DFT results

Formula, Space group, System, Functional, Result
MgGeSb2, I-42d, "temperature: 900, bands: hse06, carriers: electrons, doping: 19", r²SCAN's bands fitted to HSE06's (with spin-orbit coupling), "band-gap energy of the bands employed, from HSE06 with spin-orbit coupling (SOC) 0.87 eV"
Nb5C4N, C2/m, -, r²SCAN, shear modulus 197 GPa; Young's modulus 486 GPa